| formula | space group | system | method | result |
|---|---|---|---|---|
| HgTe | - | (110) film, about 7 Å thick | GGA-PBE | a-axis lattice constant 4.699 angstrom; b-axis lattice constant 6.645 angstrom; mean distance to the closest neighbouring atom 2.827 angstrom; thickness between the outermost atoms 5.070 angstrom |
| GaAl5As6 | Cm | neutral H interstitial defect, 36-atom supercell | DFT-LDA | calculated largest gap near EF 0.965 eV; calculated E_LUMO − E_HOMO 0.000 eV |